First-principles data

Crystal	System	Theory	Wiberg bond order between the central Hf and the leaving O
second transition state in the aqueous cleavage of the Hf-O bond of HfF3-OSi(OH)3 (a cluster model of a silicate of Hf) by H2O2 (keeping its O-O bond)	3 further explicit waters, etchant at 1 mol/L, a path on which the metal first binds the new group; at this point: 2 H transfers	ωB97M-V/SMD//B3LYP-D4	0.57
first intermediate in the aqueous cleavage of the Hf-O bond of Hf(OH)3-OZr(OH)3 (a cluster model of doped or mixed HfO2) by HF2⁻	3 further explicit waters, etchant at 1 mol/L, a path on which the metal first binds the new group; at this point: with the bond whole and a new group other than water on the metal	ωB97M-V/SMD//B3LYP-D4	0.45